Crystal	System	Functional	Work function φ [eV]
HfTaTe4	isolated sheet, in-plane ε_xx = ε_yy = +3%	PBEsol	4.61
Ti2W2MoS10	isolated sheet	PBEsol	6.03